Simulation summary

According to GGA-PBEsol, S substituting for Al at the metastable form of the Σ5 (310)[001] symmetric tilt grain boundary in θ-CuAl2 (one solute atom per 0.91 nm²) (remark: not checked against measurements; the solute relaxes over 1 Å off that site) has an energy change on moving the solute from a substitutional site in bulk CuAl2 to the most stable segregation site of -1.51 eV.